formula & system & functional & remark & result \\
\hline
3-cation-layer brookite TiO2(001) slab in vacuum & indices in the a, b, c = 9.2, 5.4, 5.1 Å setting, adsorbate-free & r²SCAN on r²SCAN+rVV10 geometries & not checked against measurements; these methods wrongly put other TiO2 phases below rutile & excess energy of the underlying bulk polymorph over bulk rutile (P42/mnm) -28.7 meV per cation \\
hexagonal La2O3 & vacancy on the lanthanum sublattice (VLa), defect charge of -3 & r2SCAN & - & mean Bader charge on 3 O atoms at 2.5 Å from the defect centre -1.33 e; mean Bader charge on 2 O atoms at 3.0 Å from the defect centre -1.42 e; atoms-in-molecules (AIM) charge of one oxygen atom 3.1 Å from the defect's center -1.42 e; atoms-in-molecules (AIM) charge of one oxygen atom 3.3 Å from the defect's center -1.37 e; atoms-in-molecules (AIM) charge of one oxygen atom 3.6 Å from the defect's center -1.37 e; mean Bader charge on 3 La atoms at 3.7 Å from the defect centre 2.09 e \\